{"compound": "ScAl", "space_group": "Pm-3m", "system": "aluminum-site manganese", "method": "optB86b-vdW on r2SCAN geometries", "magnetic moment of Mn [μB]": 0}
{"compound": "W", "space_group": "Im-3m", "system": "solute Mn on the (110) surface, unreconstructed vicinal (5 4 -1) surface, steps along [1-11], terrace width 11.6 Å, one Mn per 8.2 Å of step length, Mn adatom attached to the step", "method": "r2SCAN+rVV10 on rescaled PBEsol geometries", "remark": "relaxed with another moment than this method's", "magnetic moment of Mn [μB]": 3.9}
{"compound": "NbC", "space_group": "Fm-3m", "system": "manganese hopping between interstitial positions", "method": "RPBE on r2SCAN geometries", "magnetic moment of Mn (in the lowest state) [μB]": 0.95}
{"compound": "Nb", "space_group": "Im-3m", "system": "manganese hopping between interstitial positions", "method": "PBEsol on r2SCAN geometries", "magnetic moment of Mn (at the transition state) [μB]": 0}